With r2SCAN, we obtain for He_i diffusion in tantalum (Ta) (P42/mnm) (at the highest-energy transition state for diffusion along [001], He coordinated by 5 Ta) a shortest He-Ta distance of 2.01 Å, a distance of He from the nearest ideal Ta site of 1.82 Å and a length of He's hop of 2.00 Å. Calculations on Mg/Zr co-substituted wurtzite AlN with cation-site fractions of 16.7% Mg and 16.7% Zr ((0001) thin film, in-plane biaxial strain -1%, one Al32Mg8Zr8N48 quasirandom supercell, homogeneous ferroelectric switching along the path through the planar h-BN-like configuration) with r²SCAN+rVV10 yield a mean travel of the anions relative to the cations of 1.158 Å and an effective charge of an anion over its travel of -2.96 e. With r²SCAN+rVV10, we obtain for the etch step *Zn + *OH + HF(g) + NH3(g) → *Zn-F + H2O(g) + NH3(g) (HF turning OH into H2O, with NH3 as the proton's relay, with its F going to Zn) on amorphous InGaZnO4 surface with an OH density of 6.9 nm⁻² (in-plane supercell area: 1.16 nm2) (remark: not checked against measurements; a better way to the gas may need less; one patch of a glass that a learned potential made; the product is barely a minimum; the surface is metastable, as it has a lower form) a desorption energy of both gaseous products of 2.05 eV. With r²SCAN+rVV10 with HSE06 band edges, we obtain for Sb on Se's site in Ge4Se3S (P-1) (an ordered alloy, on the 2i site with 3 Ge neighbours at a mean 2.57 Å) (remark: a further charge may be stable; this method missed its lab check) a highest stable charge of 0.00 e and a lowest stable charge of -1 e. Calculations on N2H4* → NH2NH* + H* on Ru(0001) at a DMPD precoverage of 1.3 nm⁻² (1.59 nm² cell, dmpd: 2,4-dimethylpentadienyl) with RPBE//rev-vdW-DF2 (remark: not checked against measurements) yield a reaction energy (each species adsorbed separately) of -0.59 eV. With HSE06 on r²SCAN geometries, we obtain for an O atom (bonded to 3 Ga; 2.92 Å from the defect) (the higher in coupling of 2 such) at an O vacancy holding two H (charge +2; as one H on metal and a hydroxyl; the missing O was bonded to 3 Ga; nearest metals Ga at 1.8 Å, Ga at 1.9 Å, Ga at 2.3 Å, Ga at 3.0 Å and Ga at 3.7 Å) in amorphous Ga2O3 (remark: such values missed their lab check; a learned potential made the glass) a quadrupole coupling C_Q of ¹⁷O of 6.21 MHz. With r2SCAN, we obtain for an O atom (bonded to 1 In and 2 Ga; to 1 In and 3 Ga without the defect; 3.62 Å from the defect) at interstitial H (charge -1; as a hydroxyl; nearest metals Ga at 2.2 Å, In at 2.6 Å, Ga at 2.8 Å, Ga at 2.8 Å and Ga at 3.1 Å) in indium gallium oxide (amorphous, 1 In per 5 Ga) (remark: not checked against measurements; a learned potential made the glass; metals trap two of the electrons, and in HSE06 such forms are almost never as stable as charge +1; includes a lasting rearrangement of the glass; without the cell's charged background, about 0.2 eV higher per unit of positive charge; with the core hole its sign may differ) an initial-state O 1s binding-energy shift (relative to its element's mean in the defect-free film) of -0.64 eV and an initial-state O 1s binding-energy shift (relative to the same atom without the defect) of 0.03 eV. With rev-vdW-DF2, we obtain for the dissociation of adsorbed Si3H8 into adsorbed SiH3SiHSiH3 and H on CO-precovered Ni/Si-terminated NiSi(111) (8.6 CO/nm²) (periodic surface cell of 1.16 square nanometres) (remark: this method missed its lab check on clean surfaces' barriers; the surface itself rearranges; the layer rearranges into a higher form than its reference, and a lower one may exist; the barrier may be too high, as the path starts above the reactants' lowest state) a reverse activation barrier from the separately adsorbed products of 1.46 eV. Calculations on Tc_Sn in rutile tin dioxide (charge +1, spin 1, about C2h symmetry, nucleus: O with 1 Tc at 1.95 Å and 2 Sn at 2.14 Å, 1.95 Å from the atom with the most spin, mean of 2 alike) with HSE06 yield a net p spin on the atom (in its PAW sphere) of -0.016 electrons. With optB88-vdW//rev-vdW-DF2, we obtain for CH4/D0_23-ZrAl3(110) (Al-terminated) (remark: the same calculation in rev-vdW-DF2 missed its lab check on binding energies) a harmonic free energy of adsorption at 10 Pa (200 °C) of 0.63 eV, a harmonic free energy of adsorption at 10 Pa (300 °C) of 0.78 eV and a harmonic free energy of adsorption at 10 Pa (400 °C) of 0.92 eV. With ωB97M-V/SMD//B3LYP-D4, we obtain for the third saddle point along the aqueous-phase hydrolysis of the Si-N bond of the Si(OH)3-NHSiH3 cluster (silicon nitride model) (4 further explicit waters, in pure water, associative path; at this point: 2 H transfers) a Si-N Wiberg bond order (bond to the leaving group) of 0.41, an intrinsic atomic orbital charge on the central Si of 1.85 e and an intrinsic atomic orbital charge on the leaving N of -0.93 e. With transition-state theory on RPBE//r²SCAN+rVV10, we obtain for the etch step (*N)SiF3 + HF(g) → *NH + SiF4(g) (HF breaking the last Si-N back bond; once the site has reacted with 2 HF; the site also has a dative bond to *NH2) on β-Si3N4(10-10) with NH2 and NH coverages of 4.5 and 4.5 nm⁻² (lateral cell size: 1.32 nm²) (remark: r2SCAN+rVV10 missed its lab check on barriers) a log10 of the rate of crossing the barrier in s⁻¹ (from the gas at 1 Torr, per free site, 250 °C) of -5.9, a log10 of the rate of crossing the barrier in s⁻¹ (from the gas at 1 Torr, per free site, 600 °C) of -2.7, a log10 of the rate constant of crossing the barrier in s⁻¹ (from the adsorbed state, 25 °C) of -9.2, a log10 of the rate constant of crossing the barrier in s⁻¹ (from the adsorbed state, 250 °C) of 0.0 and a log10 of the rate constant of crossing the barrier in s⁻¹ (from the adsorbed state, 600 °C) of 5.0.